Computed values

TiMo2NiSi4 (space group Pm)
functional: DFT-PBEsol
mean distance from the Mo site to its first shell of neighbours: 2.783 Å